Calculated properties

crystal	method	result
WSi2N4/indium monoselenide heterobilayer	r2SCAN+rVV10 with HSE06 band edges	barrier height for electrons going from InSe to WSi2N4 1.09 eV
hafnium nitride iodide/zirconium nitride chloride heterobilayer	r2SCAN+rVV10 with HSE06 band edges	barrier height for electrons going from ZrNCl to HfNI 0.707 eV
Mo0.5W0.5Te2 on In2Se3-tet	r2SCAN+rVV10 with HSE06 band edges	barrier height for electrons going from In2Se3-tet to Mo0.5W0.5Te2 0.326 eV
lanthanum oxyiodide/MoTeSe heterobilayer	r2SCAN+rVV10 with HSE06 band edges	barrier height for electrons going from MoTeSe to LaOI 1.65 eV
MoSe2 on GaGeTe	r2SCAN+rVV10 with HSE06 band edges	barrier height for electrons going from GaGeTe to MoSe2 -0.0427 eV
MoS2 on InSe	r2SCAN+rVV10 with HSE06 band edges	barrier height for electrons going from InSe to MoS2 -0.114 eV
CaFI on SnS	r2SCAN+rVV10 with HSE06 band edges	barrier height for electrons going from SnS to CaFI 1.07 eV
germanium monohydride/zirconium nitride chloride heterobilayer	r2SCAN+rVV10 with HSE06 band edges	barrier height for electrons going from ZrNCl to GeH 1.35 eV